Simulation summary

crystal & symmetry & case & theory & remark & calculated band gap [eV] \\
\hline
NaLuRuH₆ & F4̄3m, cubic & - & HSE06 hybrid DFT & - & 4.05 \\
ScTaO4 & Cmc21 & - & HSE06 hybrid DFT & - & 5.14 \\
VW & Cmme & - & OFR2 & - & 0.00 \\
Au2In3Sb & R3m & - & TPSS & - & 0.00 \\
YPt2Zn & I4/mmm & - & M06-SX & - & 0.00 \\
CuZnGaSe₃ & Cm, monoclinic & - & DFT-LDA & doubtful: the gap is so narrow that the bands may be crossed or inverted & 0.09 \\
Rb₂CrF₅ & P4/mmm, tetragonal & +4.5% biaxial strain in (001), no Poisson relaxation & HSE06 hybrid DFT & - & 5.17 \\
Cs₂PbSeSO₈ & R3m, rhombohedral & - & DFT-LDA & - & 3.52 \\